Compound	Space group	System	Functional	Result
Hg3SSe2	P3m1	cell parameters taken from Cd3SSe2	DFT-r2SCAN	mean distance to the closest neighbouring atom 2.609 angstrom; average of the 4 shortest interatomic distances from the Hg site 2.622 angstrom
Hg2PbSeTe2	P3m1	-	DFT-PBEsol	cell volume per atom 36 Å3/atom
ZrSi2-type Ge2Hf	-	uniaxial strain ∥ [100]: -3%	DFT-PBEsol	near-Fermi-level density of states (DOS, window half-width ≈ 0.2 eV) 0.277 states/eV per atom; strain energy 8.024 meV atom⁻¹; uniaxial stress σ (positive in tension) -4.868 GPa
Ga5Ir2	C2/c	-	DFT-r2SCAN	near-Fermi-level density of states (DOS, window half-width ≈ 0.4 eV) 0.168 states/eV per atom; modulus of rigidity (Hill average) 69.88 GPa; E_Hill 176.3 GPa; VRH Poisson's ratio 0.262; longitudinal wave velocity of the polycrystalline aggregate 4.490 km s⁻¹; transverse elastic wave velocity in the polycrystal 2.551 km s⁻¹
Cd4CuPd5	P4/mmm	uniaxial strain ∥ [110]: +4.5%	SOGGA	near-Fermi-level density of states (DOS, window half-width ≈ 0.2 eV) 0.343 states/eV per atom
La2Nb2C3	C2/m	-	DFT-r2SCAN	calculated E_g 0.0 eV
antiperovskite Co3FeN	-	[110] axis strained by +2.4%, remaining dimensions unchanged	DFT (LDA)	near-Fermi-level density of states (DOS, window half-width ≈ 0.2 eV) 0.878 states/eV per atom; spin polarization near the Fermi level -67.16 %; maximum site-projected spin moment 3.004 μB
Ti5Ir3Ga2	P3m1	-	DFT-r2SCAN	heat of formation -0.4 eV/atom
Ca4O10Zr3	I4/mmm	-	SevenNet-0 (machine-learned potential)	cell volume per atom 15 Å3/atom
Ag3InAl2Se6	I-42d	-	MACE-MPA-0 (machine-learned potential)	cell volume per atom 27 Å3/atom
GeNi3Se4	Amm2	-	MACE-MPA-0 (machine-learned potential)	ΔE relative to the I-42m configuration 24.55 meV atom⁻¹
Cd3PbS4	Cm	-	DFT-r2SCAN	hole effective mass (harmonic mean over directions) 1.043 mₑ; ΔE relative to the Pm configuration -0.720 meV atom⁻¹